DFT results

- Cu₂La [#191]: r²SCAN+rVV10 maximum plasma frequency over all directions 5.75 eV, plasma frequency anisotropy (ωp,max − ωp,min) 1.35 eV
- LiVMo3O12 [P1]: HSE06 hybrid DFT theoretical direct gap Eg^dir 3.38 eV
- Na4PbSb2 [R-3m]: r²SCAN+rVV10 density ρ 4.53 g/cm3, energy above the convex hull of competing phases 4 meV per atom, energy of cohesion 2.33 eV/atom
- TaTiHoO₆ [#33]: r2SCAN meta-GGA bulk modulus 200 GPa
- two-layer pseudowollastonite (CaSiO3) [C2/c]: HSE06 hybrid DFT formation energy -3.12 eV/atom; vs experiment: formation enthalpy = -1629.5 kJ/mol (pseudowollastonite, 298 K)
- SbI [#12]: rev-vdW-DF2 magnetic moment 0.00 μB/atom
- ZnSc2S4 [Fd-3m]: r²SCAN+rVV10 (remark: without LO-TO splitting) highest optical phonon frequency at Γ 386 cm^-1
- Sc₂CuRbSe₄ [#63]: HSE06 hybrid DFT theoretical band gap Eg 1.48 eV